{"formula": "gas-phase reaction Hf(OMe)3(OiPr) → Hf(OMe)3 + OiPr", "xc": "a collision-limit estimate on CCSD(T)//PBE0-D3(BJ)", "remark": "not checked against measurements", "log10 of the upper limit to the high-pressure-limit rate constant (s⁻¹) at 200 °C": -35.0, "log10 of the upper limit to the high-pressure-limit rate constant (s⁻¹) at 300 °C": -25.1, "log10 of the upper limit to the high-pressure-limit rate constant (s⁻¹) at 400 °C": -18.2}